Calculated properties

Tl2YbP2S7 in C2/m by r2SCAN+rVV10 => Yb spin moment magnitude (with SOC) 0.61 Bohr magnetons
UAsS in P4/nmm by r²SCAN => ρλ product along the least favorable axis 229 ×10⁻¹⁶ Ω m², spin polarization P of the electric current -82 %
CoSbSe in P2_13, cubic by r²SCAN => stiffness coefficient c11 247 GPa, stiffness coefficient c12 41.6 GPa, stiffness coefficient c44 74.5 GPa
La4SbSe2Si in P2/m, monoclinic by r2SCAN+rVV10 => average net Bader charge per La atom 1.59 e, average net Bader charge per Si atom -1.89 e, average net Bader charge per Sb atom -1.64 e, average net Bader charge per Se atom -1.41 e